YF₃ (yttrium trifluoride) (P3̄m1, No. 164), (101̄0) slab, thickness t = 17.0 Å; DFT (PBEsol); surface formation energy: 0.38 J m⁻²